First-principles data

compound, symmetry, functional, remark, thermoelectric power of the undoped crystal at room temperature with density-of-states scattering [uV/K], thermoelectric power of the undoped crystal at 600 K with density-of-states scattering [uV/K], thermoelectric power of the undoped crystal at 900 K with density-of-states scattering [uV/K]
CuNbF6, Fm-3m, r2SCAN + SOC, "The undoped crystal's own electrons and holes change the coefficient by 10 μV/K or more up to 10¹⁹ per cm³ at 600 K and up to 10²⁰ at 900 K, and the second set's often at heavier doping and lower temperature too. Those values hang on the gap, and on giving electrons and holes the same relaxation time. r2SCAN usually makes a gap too narrow. HSE06 gives these bands a gap of 1.89 eV", 314, 414, 336